crystal & symmetry & theory & tuned amount of Fock exchange in the short range [%] & Wannier function spread (tuning orbital) [Å²] \\
\hline
Cd2Nb2O7 & Fd-3m & an optimally tuned hybrid (PBE-based) & 22.3 & 1.22 \\